Computed values

With G0W0 with spin-orbit coupling, we obtain for Ti3GeO8 [C222] a calculated bandgap of 4.19 eV.